DFT results

r2SCAN meta-GGA predicts that GaRhFeZr (F-43m, cubic) (-0.75% biaxial strain in the (001) plane) has a density of 9.200 g/cm³, a mean distance to the nearest neighbour of 2.656 Å, a shortest distance from Zr to its first shell of neighbours of 2.656 Å, a longest distance from Zr to its first shell of neighbours of 2.656 Å and a strain normal to the (001) plane of 0.636 %. r2SCAN meta-GGA gives GaNbCl₆ (R-3, rhombohedral) a density of 2.828 g/cm³, a mean distance to the nearest neighbour of 2.443 Å, a lattice constant a of 6.499 Å, a lattice constant c of 18.07 Å and a mean distance from the Cl site to its first shell of neighbours of 2.370 Å.